Crystal & Symmetry & Case & Method & Remark & Result \\
\hline
Al$_4$InP$_4$Sb & No. 160 & neutral P vacancy defect (VP) (site 4 of 4), 40-site supercell & r²SCAN+D3(BJ)-ATM & doubtful: the moment doesn't fit the electron count, so bands are partly filled on this k-mesh & total magnetic moment per cell 0.778 μ_B; max. atomic spin moment m$_s$ 0.083 μ_B \\
Hf2GeSiO8 & C2 & In substituting for Hf (site 1 of 2), 1 in 4 & r2SCAN & - & total magnetic moment per cell 0.999 μ_B; max. atomic spin moment m$_s$ 0.092 μ_B \\
AlGa$_3$Mg$_2$O$_8$ & No. 12 & neutral Mg vacancy defect (VMg), 28-site supercell & LDA & - & total magnetic moment per cell 2 μ_B; max. atomic spin moment m$_s$ 0.416 μ_B \\
Cd4Zn3S6Se & R3m & neutral Cd vacancy (site 2 of 4), 42-atom cell & r2SCAN & doubtful: the moment doesn't fit the electron count, so bands are partly filled on this k-mesh & total magnetic moment per cell 0.501 μ_B; max. atomic spin moment m$_s$ 0.109 μ_B \\
Co5CuAl6 & Cmmm & Mn substituting for Co (site 3 of 3), 10% Mn & BLYP & doubtful & total magnetic moment per cell 0.047 μ_B \\
spinel Mg$_2$GeO$_4$ & - & Ag on the Mg site (AgMg), on 1 of 16 sublattice sites & LDA & - & total magnetic moment per cell 0.999 μ_B; max. atomic spin moment m$_s$ 0.406 μ_B \\
ordered ZnS$_{0.5}$Te$_{0.5}$ & No. 8 & neutral Zn vacancy defect (VZn) (site 5 of 6), 36-site supercell & BEEF-vdW & doubtful: the moment doesn't fit the electron count, so bands are partly filled on this k-mesh & total magnetic moment per cell 0.703 μ_B; max. atomic spin moment m$_s$ 0.063 μ_B \\
bridgmanite (MgSiO$_3$) & No. 62 & Co on the Mg site (CoMg), on 1 of 8 sublattice sites & PBEsol+U & - & total magnetic moment per cell 3 μ_B; max. atomic spin moment m$_s$ 2.710 μ_B \\